crystal	space group	method	result
zincalstibite (Zn$_{2}$AlSb(OH)$_{12}$)	-	r2SCAN+rVV10	formation energy per atom -1.44 eV/atom
rhombohedral Pt$_{2}$Te$_{4}$Cl	#166	r2SCAN+rVV10	average Pt Bader charge -0.50 e; average Te Bader charge 0.40 e; average Cl Bader charge -0.59 e
orthorhombic Ti$_{5}$AuZn$_{6}$	#71	r2SCAN	d$_{NN}$(Ti–Zn) 2.71 Å; d$_{NN}$(Au–Zn) 2.73 Å; Ti–Ti nearest-neighbor distance 2.78 Å
tetragonal Cr$_{8}$Co	#139	r2SCAN	density of states at the Fermi level 0.53 per eV per atom
W$_{6}$Fe$_{7}$ mu phase	-	r2SCAN	single-crystal elastic constant C11 369 GPa; single-crystal elastic constant C12 171 GPa; single-crystal elastic constant C13 114 GPa; single-crystal elastic constant C33 434 GPa; single-crystal elastic constant C44 105 GPa; single-crystal elastic constant C14 5.9 GPa
monoclinic Ca$_{3}$Th$_{2}$HfAs$_{6}$	#12	r2SCAN+rVV10	n(Th 6d) per atom summed over filled states 2.5; n(Th 5f) per atom summed over filled states 0.6; centre of gravity of the occupied Th 5f states with respect to the top of the valence band -1.28 eV; n(Hf 5d) per atom summed over filled states 2.6; n(As 4s) per atom summed over filled states 1.6; centre of gravity of the occupied As 4s states with respect to the top of the valence band -9.96 eV
monoclinic Sr$_{2}$Pd$_{2}$Sb	#15	r2SCAN+rVV10	single-crystal elastic constant C44 29.1 GPa; single-crystal elastic constant C55 30.2 GPa; single-crystal elastic constant C66 28.5 GPa; single-crystal elastic constant C15 -7.1 GPa; single-crystal elastic constant C25 2.8 GPa; single-crystal elastic constant C35 -5.6 GPa
VFe6Si	P4/mmm	r2SCAN	density of states at the Fermi level 0.72 per eV per atom